First-principles data

According to HSE06, a pair made of Mg substituting for Zr and Y substituting for Zr in baddeleyite (ZrO2) (charge 0, spin 1/2, about C1 symmetry, nucleus: Zr with 7 O at 2.11 to 2.28 Å, 3.12 Å from the atom with the most spin) has a quadrupole coupling eQVzz/h of ⁹¹Zr of -41.8 MHz, a field-gradient asymmetry η of 0.16, a net spin on the atom (in its Voronoi cell) of -0.005 electrons, a net s spin on the atom (in its PAW sphere) of -0.001 electrons and a net d spin on the atom (in its PAW sphere) of -0.004 electrons.